Computed values

[DFT-r2SCAN] a-InGaZnO4 at a low density of 4.75 g/cm³, Ga atom (neighbours O at 1.85, 1.87 and 1.90 Å; nearest metal Ga at 3.23 Å; 2.91 Å from the defect) with the most spin in its sphere at an O vacancy holding one H (charge 0; as H on metal; the missing O was bonded to 2 In, 1 Ga and 1 Zn; nearest metals In at 1.9 Å, In at 2.5 Å, Zn at 2.6 Å, Ga at 2.9 Å and Zn at 3.4 Å) (remark: not checked against measurements; a learned potential made the glass; it may ionize in a larger cell; this method's Ga and In couplings were 30 to 70% too small in two measured radicals; the isotropic part lacks core polarization; this form is never the stable one in HSE06): A_iso(⁶⁹Ga) = 2530 MHz, principal hyperfine parameter A_ii(⁶⁹Ga), smallest by absolute value = 2477 MHz, intermediate-magnitude ⁶⁹Ga A-tensor principal component = 2478 MHz, largest-magnitude ⁶⁹Ga A-tensor principal component = 2636 MHz